Simulation summary

DFT (r2SCAN) run on tetragonal Hf₂SnO₆ (P4₂/mnm) finished: formation energy from the elements = -3.11 eV/atom